DFT results

r2SCAN on HSE06 geometries gives a Cd interstitial defect in Si-I (charge +1, spin 1/2, about Td symmetry, nucleus: Si with 4 Si at 2.35 to 2.36 Å, 4.72 Å from the atom with the most spin, mean of 4 alike) (remark: this charge is never the stable one; probably depends on the cell's size; the isotropic part lacks core polarization) an isotropic HFCC of ²⁹Si of -19.0 MHz and an anisotropic part b of the silicon-29 hyperfine interaction (where A∥ = a + 2b) of -0.37 MHz.